{"compound": "gaseous Co(acac)(C2H4)", "system": "name: (acetylacetonato)(ethylene)cobalt", "method": "ωB97M-V//ωB97X-D3(BJ)", "cobalt 3d content of the orbital vacated by vertical electron removal [%]": 91, "RMS radius of the orbital vacated by vertical ionization [Å]": 1.0}